Mg$_{2}$Cd$_{3}$Te$_{5}$ in R3m, No. 160 (+2% axial strain in the [0001] direction) was studied in PET-MAD-S 1.6 (machine-learned potential), where its cell volume per atom equals 34.9 Å³ per atom. Within DFT-PBEsol, Na$_{2}$TaOsO$_{6}$ in R-3, No. 148 is found to have a density of states within about 0.2 eV of the Fermi energy of 0.426 states/eV per atom.